Calculated properties

Compound & Case & Theory & Remark & Result \\
\hline
CH3C(C)C(CH3)CHO* → CH3C(C)C(CH3)CO* + H* on Ru(10-15) & - & rev-vdW-DF2 & - & r(C···H) of the scissile bond in the transition structure 1.58 Å; magnitude of the TS imaginary frequency with the slab atoms held fixed 837 cm^-1; q_ads(TS), net Bader charge -1.25 e; zero-point energy correction to the forward activation energy -0.12 eV \\
InGaZnO4 in a low-density amorphous state at 5.24 g/cm³ & In atom (bonded to 4 O; 3.94 Å from the defect) at an O vacancy holding two H (charge 0; as two H on metals; the missing O was bonded to 2 Ga and 2 Zn; nearest metals Ga at 1.8 Å, Zn at 2.1 Å, Ga at 2.7 Å, Zn at 2.7 Å and Zn at 3.6 Å) & LAK on r2SCAN geometries & such values missed their lab check, which had only other elements; a learned potential made the glass; includes a lasting rearrangement of the glass; the sign means little, as η is near 1 & quadrupole coupling constant C_Q of ¹¹⁵In -375 MHz \\
NH3 on aminated m-HfO2(001) with 3.8 nm⁻² of bridging NH2 and 3.8 nm⁻² of bridging OH & molecular adsorbate, areal density 0.95 nm⁻² & r2SCAN+rVV10 & not checked against measurements; the surface is metastable, as it has a lower form & adsorption energy, negative when adsorption is favourable -0.96 eV \\
bare Si(100) p(2×2) surface with tilted dimers & C atom (bonded to 3 H and N; one of 10 alike) of intact adsorbed Ta(NMe2)5, surface coverage 0.85 nm⁻² & r2SCAN ΔSCF on r2SCAN+rVV10 geometries & its lab check passed, but had no case like this; partly dissociated, with a bond stretched by over 18%; at best metastable, as a reacted form is lower & C 1s BE (vs. E_vac of the adsorbate-free surface, one-point calibration to experiment) 291.84 eV \\